Calculated properties

r²SCAN run on MgGeAs2 (I-42d), (110) surface finished: surface energy γ = 0.67 J/m²
r²SCAN+rVV10 run on KInO (C2/m, No. 12), (11-1) facet finished: surface energy γ = 0.37 J/m²
r²SCAN run on HfTiN (P3m1, No. 156), (0001) facet finished: surface energy γ = 2.27 J/m²
r²SCAN run on Tm3Au3Sb4 (I-43d, No. 220), (321) facet (remark: may be polar) finished: surface energy γ = 1.00 J/m²
r²SCAN run on perovskite SrIrO3 (Pnma), (121) surface finished: surface energy γ = 1.30 J/m²
r²SCAN run on iridarsenite (IrAs2), (001) facet finished: surface energy γ = 1.32 J/m²
r²SCAN run on RbAu3Ga2 (Pnma, No. 62), (101) facet finished: surface energy γ = 0.58 J/m²
r²SCAN run on Cu2ZnGeTe4 (Pmn21), (010) surface finished: surface energy γ = 0.21 J/m²